DFT results

amorphous In-Zn-O with In:Zn = 1:5, Zn atom (bonded to 5 O; 2.33 Å from the defect) at interstitial H (charge +1; as a hydroxyl; nearest metals Zn at 2.2 Å, Zn at 2.3 Å, Zn at 2.5 Å, Zn at 2.8 Å and Zn at 2.9 Å)
functional: r²SCAN
remark: such values missed their lab check; a learned potential made the glass
⁶⁷Zn NQCC (C_Q): 22.2 MHz
ηQ: 0.13

amorphous Ga-Zn oxide (Ga:Zn = 1:2), Zn atom (bonded to 4 O; 3.78 Å from the defect) at an O vacancy holding one H (charge +1; as H on metal; the missing O was bonded to 1 Ga and 3 Zn; nearest metals Ga at 1.8 Å, Zn at 2.0 Å, Zn at 2.3 Å, Zn at 3.1 Å and Ga at 3.4 Å)
functional: HSE06 on r²SCAN geometries
remark: such values missed their lab check; a learned potential made the glass; includes a lasting rearrangement of the glass
⁶⁷Zn NQCC (C_Q): -15.1 MHz

amorphous In-Ga-Zn oxide (In:Ga:Zn = 2:1:3), Zn atom (bonded to 4 O; 3.87 Å from the defect) at an O vacancy (charge 0; the missing O was bonded to 2 In and 2 Zn; nearest metals Zn at 1.4 Å, In at 1.8 Å, Zn at 1.9 Å, In at 2.5 Å and In at 3.5 Å)
functional: HSE06 on r²SCAN geometries
remark: such values missed their lab check; a learned potential made the glass
⁶⁷Zn NQCC (C_Q): 24.5 MHz

amorphous Ga-Zn oxide (Ga:Zn = 1:5), Zn atom (bonded to 4 O; 3.34 Å from the defect) at interstitial H (charge +1; as a hydroxyl; nearest metals Zn at 2.5 Å, Zn at 2.6 Å, Zn at 2.6 Å, Zn at 2.7 Å and Zn at 2.7 Å)
functional: r²SCAN
remark: such values missed their lab check; a learned potential made the glass; includes a lasting rearrangement of the glass; the sign means little, as η is near 1
⁶⁷Zn NQCC (C_Q): -17.6 MHz
ηQ: 0.93

amorphous In-Ga-Zn-O (In:Ga:Zn = 1:3:6), Zn atom (with a share of the trapped electrons; neighbours O at 2.00, 2.06 and 2.12 Å; nearest metal Ga at 2.55 Å; 2.35 Å from the defect) at interstitial H (charge -1; as a hydroxyl; nearest metals Ga at 2.3 Å, Zn at 2.3 Å, Zn at 2.6 Å, Zn at 2.7 Å and Zn at 2.8 Å)
functional: LAK on r²SCAN geometries
remark: such values missed their lab check; a learned potential made the glass; metals trap two of the electrons, and in HSE06 such forms are almost never as stable as charge +1
⁶⁷Zn NQCC (C_Q): -21.9 MHz
ηQ: 0.45

amorphous In-Zn-O with In:Zn = 1:2, Zn atom (bonded to 4 O at 1.94 to 2.00 Å), defect-free, quenched sample 4
functional: HSE06 on r²SCAN geometries
remark: such values missed their lab check; a learned potential made the glass
⁶⁷Zn NQCC (C_Q): 18.8 MHz

amorphous Ga-Zn-O with Ga:Zn = 1:1, Zn atom (bonded to 4 O at 1.94 to 2.02 Å) (the lower in coupling of 2 such), defect-free, quenched sample 5
functional: HSE06 on r²SCAN geometries
remark: such values missed their lab check; a learned potential made the glass
⁶⁷Zn NQCC (C_Q): 16.5 MHz

amorphous In-Zn-O with In:Zn = 2:1, Zn atom (bonded to 4 O at 1.94 to 1.99 Å), defect-free, quenched sample 3
functional: r²SCAN
remark: such values missed their lab check; a learned potential made the glass
⁶⁷Zn NQCC (C_Q): -8.7 MHz
ηQ: 0.59

amorphous In-Ga-Zn-O (In:Ga:Zn = 5:1:6), Zn atom (bonded to 4 O at 1.94 to 1.99 Å) (the lower in coupling of 2 such), defect-free, quenched sample 7
functional: HSE06 on r²SCAN geometries
remark: such values missed their lab check; a learned potential made the glass
⁶⁷Zn NQCC (C_Q): 13.4 MHz

amorphous In-Zn-O with In:Zn = 1:3, Zn atom (bonded to 4 O; 3.79 Å from the defect) at an O vacancy (charge +2; the missing O was bonded to 4 Zn; nearest metals Zn at 2.2 Å, Zn at 2.4 Å, Zn at 2.5 Å, Zn at 2.8 Å and Zn at 3.5 Å)
functional: HSE06 on r²SCAN geometries
remark: such values missed their lab check; a learned potential made the glass
⁶⁷Zn NQCC (C_Q): 24.7 MHz

amorphous Ga-Zn oxide (Ga:Zn = 2:1), Zn atom (bonded to 4 O; 3.27 Å from the defect) at an O vacancy (charge +2; the missing O was bonded to 2 Ga and 1 Zn; nearest metals Zn at 2.4 Å, Ga at 2.5 Å, Ga at 2.8 Å, Ga at 2.9 Å and Zn at 3.3 Å)
functional: r²SCAN
remark: such values missed their lab check; a learned potential made the glass
⁶⁷Zn NQCC (C_Q): 22.1 MHz
ηQ: 0.27